DFT-r2SCAN gives Cu3Al (space group I4/mmm, No. 139) an electrons per atom (filled shells, Cu 3d) of 9.7, a band centre from the Fermi level (filled shells, Cu 3d) of -3.50 eV, an electrons per atom (filled shells, Al 3p) of 2.8 and a band centre from the Fermi level (filled shells, Al 3p) of -4.08 eV.
DFT-r2SCAN predicts that LaIrAs (space group I41md) has an electrons per atom (filled shells, As 4s) of 1.5, a band centre from the Fermi level (filled shells, As 4s) of -11.60 eV, an electrons per atom (filled shells, As 4p) of 3.6 and a band centre from the Fermi level (filled shells, As 4p) of -3.82 eV.
DFT-r2SCAN gives RaSrLaBiO6 (space group P-1) an electrons per atom (filled shells, Bi 6p) of 1.1, a band centre from the valence band top (filled shells, Bi 6p) of -3.25 eV, an electrons per atom (filled shells, O 2p) of 5.0 and a band centre from the valence band top (filled shells, O 2p) of -1.22 eV.
DFT-r2SCAN predicts that Ti2NbMn (space group P4/mmm, No. 123) has an electrons per atom (filled shells, Ti 3d) of 2.9, a band centre from the Fermi level (filled shells, Ti 3d) of -1.61 eV, an electrons per atom (filled shells, Nb 4d) of 4.5, a band centre from the Fermi level (filled shells, Nb 4d) of -1.59 eV, an electrons per atom (filled shells, Mn 3d) of 6.0 and a band centre from the Fermi level (filled shells, Mn 3d) of -1.34 eV.
r²SCAN+rVV10 gives antifluorite Rb2Se an electrons per atom (filled shells, Rb 4p) of 6.0, a band centre from the valence band top (filled shells, Rb 4p) of -10.72 eV, an electrons per atom (filled shells, Se 4p) of 5.4 and a band centre from the valence band top (filled shells, Se 4p) of -0.27 eV.
r²SCAN+U gives NaMgMnCl6 (space group C2/c) an electrons per atom (filled shells, Mn 3d) of 5.0, a band centre from the valence band top (filled shells, Mn 3d) of -3.77 eV, an electrons per atom (filled shells, Cl 3p) of 5.6 and a band centre from the valence band top (filled shells, Cl 3p) of -2.03 eV.
r²SCAN+U gives Rb3LiPu2O6 (space group C2/m) an electrons per atom (filled shells, Rb 4p) of 5.9, a band centre from the valence band top (filled shells, Rb 4p) of -11.27 eV, an electrons per atom (filled shells, Pu 6d) of 1.5, a band centre from the valence band top (filled shells, Pu 6d) of -3.31 eV, an electrons per atom (filled shells, Pu 5f) of 4.8 and a band centre from the valence band top (filled shells, Pu 5f) of -1.43 eV.
DFT-r2SCAN gives CaPdPtGa5 (space group Imm2) an electrons per atom (filled shells, Pd 4d) of 9.3, a band centre from the Fermi level (filled shells, Pd 4d) of -3.94 eV, an electrons per atom (filled shells, Pt 5d) of 9.0, a band centre from the Fermi level (filled shells, Pt 5d) of -4.05 eV, an electrons per atom (filled shells, Ga 4s) of 1.1 and a band centre from the Fermi level (filled shells, Ga 4s) of -6.59 eV.
r²SCAN+rVV10 predicts that C12H12Br2N4O3 (space group P21, No. 4) has an electrons per atom (filled shells, N 2p) of 3.5, a band centre from the valence band top (filled shells, N 2p) of -5.27 eV, an electrons per atom (filled shells, Br 4p) of 5.0 and a band centre from the valence band top (filled shells, Br 4p) of -2.89 eV.
r²SCAN+rVV10 predicts that KAgPb2I6 (space group R3, No. 146) has an electrons per atom (filled shells, K 3p) of 6.0, a band centre from the valence band top (filled shells, K 3p) of -13.11 eV, an electrons per atom (filled shells, Ag 4d) of 10, a band centre from the valence band top (filled shells, Ag 4d) of -2.50 eV, an electrons per atom (filled shells, Pb 6s) of 2.0 and a band centre from the valence band top (filled shells, Pb 6s) of -7.17 eV.
DFT-r2SCAN predicts that NaMgPO4 (space group Pnma) has an electrons per atom (filled shells, P 3p) of 1.0, a band centre from the valence band top (filled shells, P 3p) of -4.78 eV, an electrons per atom (filled shells, O 2p) of 5.2 and a band centre from the valence band top (filled shells, O 2p) of -2.48 eV.
DFT-r2SCAN gives Ba2CaMoO6 (space group C2/m, No. 12) an electrons per atom (filled shells, Ba 5p) of 5.9, a band centre from the valence band top (filled shells, Ba 5p) of -10.63 eV, an electrons per atom (filled shells, Mo 4d) of 3.3, a band centre from the valence band top (filled shells, Mo 4d) of -3.81 eV, an electrons per atom (filled shells, O 2p) of 5.1 and a band centre from the valence band top (filled shells, O 2p) of -1.69 eV.
DFT-r2SCAN gives Ba3MoO6 (space group R-3) an electrons per atom (filled shells, Ba 5p) of 5.9, a band centre from the valence band top (filled shells, Ba 5p) of -10.60 eV, an electrons per atom (filled shells, Mo 4d) of 3.4, a band centre from the valence band top (filled shells, Mo 4d) of -3.58 eV, an electrons per atom (filled shells, O 2p) of 5.1 and a band centre from the valence band top (filled shells, O 2p) of -1.59 eV.
r²SCAN+rVV10 predicts that Sn3Se (space group Pmm2, No. 25) has an electrons per atom (filled shells, Sn 5s) of 1.6, a band centre from the Fermi level (filled shells, Sn 5s) of -7.05 eV, an electrons per atom (filled shells, Sn 5p) of 2.3, a band centre from the Fermi level (filled shells, Sn 5p) of -3.51 eV, an electrons per atom (filled shells, Se 4p) of 4.5 and a band centre from the Fermi level (filled shells, Se 4p) of -3.60 eV.
r²SCAN+rVV10 gives Ba4Rh2CuZn (space group P-6m2, No. 187) an electrons per atom (filled shells, Zn 3d) of 10 and a band centre from the Fermi level (filled shells, Zn 3d) of -7.34 eV.
r²SCAN+rVV10 predicts that Ca4As2Se (space group Fd-3m, No. 227) has an electrons per atom (filled shells, As 4s) of 1.8, a band centre from the valence band top (filled shells, As 4s) of -8.90 eV, an electrons per atom (filled shells, As 4p) of 5.0, a band centre from the valence band top (filled shells, As 4p) of -0.75 eV, an electrons per atom (filled shells, Se 4p) of 5.4 and a band centre from the valence band top (filled shells, Se 4p) of -1.96 eV.
DFT-r2SCAN gives V6W5Ge (space group Immm, No. 71) an electrons per atom (filled shells, Ge 4p) of 3.2 and a band centre from the Fermi level (filled shells, Ge 4p) of -3.93 eV.
DFT-r2SCAN gives SrNiP2 (space group Cmcm, No. 63) an electrons per atom (filled shells, Ni 3d) of 8.9, a band centre from the Fermi level (filled shells, Ni 3d) of -2.33 eV, an electrons per atom (filled shells, P 3p) of 3.9 and a band centre from the Fermi level (filled shells, P 3p) of -3.76 eV.
DFT-r2SCAN predicts that Ca5In6 (space group Immm, No. 71) has an electrons per atom (filled shells, In 5s) of 1.5, a band centre from the Fermi level (filled shells, In 5s) of -5.21 eV, an electrons per atom (filled shells, In 5p) of 2.6 and a band centre from the Fermi level (filled shells, In 5p) of -1.68 eV.
r²SCAN+U predicts that FeGaF5 (space group C2/m, No. 12) has an electrons per atom (filled shells, Fe 3d) of 6.1, a band centre from the valence band top (filled shells, Fe 3d) of -3.11 eV, an electrons per atom (filled shells, Ga 4s) of 0.4, a band centre from the valence band top (filled shells, Ga 4s) of -8.65 eV, an electrons per atom (filled shells, Ga 4p) of 0.5 and a band centre from the valence band top (filled shells, Ga 4p) of -6.33 eV.
DFT-r2SCAN gives Y3TiAl8 (space group R3m, No. 160) an electrons per atom (filled shells, Y 4d) of 2.3, a band centre from the Fermi level (filled shells, Y 4d) of -1.94 eV, an electrons per atom (filled shells, Ti 3d) of 2.8, a band centre from the Fermi level (filled shells, Ti 3d) of -1.10 eV, an electrons per atom (filled shells, Al 3p) of 2.3 and a band centre from the Fermi level (filled shells, Al 3p) of -3.28 eV.
DFT-r2SCAN predicts that Sc4TcTl3 (space group P4/mmm, No. 123) has an electrons per atom (filled shells, Sc 3d) of 1.8, a band centre from the Fermi level (filled shells, Sc 3d) of -1.46 eV, an electrons per atom (filled shells, Tc 4d) of 6.4, a band centre from the Fermi level (filled shells, Tc 4d) of -1.38 eV, an electrons per atom (filled shells, Tl 6s) of 1.4 and a band centre from the Fermi level (filled shells, Tl 6s) of -7.07 eV.
r²SCAN+rVV10 predicts that HgSb2Se4 (space group C2/m) has an electrons per atom (filled shells, Hg 5d) of 9.9, a band centre from the valence band top (filled shells, Hg 5d) of -6.81 eV, an electrons per atom (filled shells, Sb 5s) of 1.9, a band centre from the valence band top (filled shells, Sb 5s) of -8.20 eV, an electrons per atom (filled shells, Sb 5p) of 2.5 and an electrons per atom (filled shells, Se 4p) of 4.6.
DFT-r2SCAN predicts that PtCuAl2 (space group Fm-3m, No. 225) has an electrons per atom (filled shells, Pt 5d) of 9.1, a band centre from the Fermi level (filled shells, Pt 5d) of -4.79 eV, an electrons per atom (filled shells, Cu 3d) of 9.7, a band centre from the Fermi level (filled shells, Cu 3d) of -4.04 eV, an electrons per atom (filled shells, Al 3p) of 2.4 and a band centre from the Fermi level (filled shells, Al 3p) of -4.93 eV.
DFT-r2SCAN gives Ru3RhGa4 (space group Pmmm, No. 47) an electrons per atom (filled shells, Ga 4p) of 2.0 and a band centre from the Fermi level (filled shells, Ga 4p) of -4.08 eV.
DFT-r2SCAN predicts that Ac3Ga6O14 (space group P321, No. 150) has an electrons per atom (filled shells, Ac 5f) of 0.4, a band centre from the Fermi level (filled shells, Ac 5f) of -1.97 eV, an electrons per atom (filled shells, O 2p) of 4.9 and a band centre from the Fermi level (filled shells, O 2p) of -1.79 eV.
DFT-r2SCAN gives CaEu2V2O8 (space group R-3m) an electrons per atom (filled shells, O 2p) of 4.8 and a band centre from the valence band top (filled shells, O 2p) of -5.38 eV.
r²SCAN+rVV10 predicts that KBaVS4 (space group P21/m, No. 11) has an electrons per atom (filled shells, K 3p) of 6.0, a band centre from the valence band top (filled shells, K 3p) of -12.79 eV, an electrons per atom (filled shells, Ba 5p) of 6.0, a band centre from the valence band top (filled shells, Ba 5p) of -11.85 eV, an electrons per atom (filled shells, V 3d) of 3.7 and a band centre from the valence band top (filled shells, V 3d) of -2.30 eV.
DFT-r2SCAN predicts that Fe6NiPd5 (space group Immm, No. 71) has an electrons per atom (filled shells, Fe 3d) of 6.6, a band centre from the Fermi level (filled shells, Fe 3d) of -3.14 eV, an electrons per atom (filled shells, Ni 3d) of 8.8, a band centre from the Fermi level (filled shells, Ni 3d) of -2.18 eV, an electrons per atom (filled shells, Pd 4d) of 9.3 and a band centre from the Fermi level (filled shells, Pd 4d) of -3.59 eV.
r²SCAN+rVV10 gives SrLa6Te8 (space group Fm-3m, No. 225) an electrons per atom (filled shells, La 5d) of 2.1, an electrons per atom (filled shells, La 4f) of 0.2, a band centre from the Fermi level (filled shells, La 4f) of -2.32 eV, an electrons per atom (filled shells, Te 5s) of 1.6, a band centre from the Fermi level (filled shells, Te 5s) of -11.79 eV and an electrons per atom (filled shells, Te 5p) of 4.5.
DFT-r2SCAN predicts that CsKAgF6 (space group C2, No. 5) has an electrons per atom (filled shells, F 2p) of 5.6 and a band centre from the valence band top (filled shells, F 2p) of -2.40 eV.
r²SCAN+rVV10 gives Ac2GeTe (space group R-3m, No. 166) an electrons per atom (filled shells, Ac 6d) of 1.9, an electrons per atom (filled shells, Ac 5f) of 0.3, a band centre from the Fermi level (filled shells, Ac 5f) of -2.34 eV, an electrons per atom (filled shells, Ge 4s) of 1.3, a band centre from the Fermi level (filled shells, Ge 4s) of -6.98 eV and an electrons per atom (filled shells, Ge 4p) of 3.2.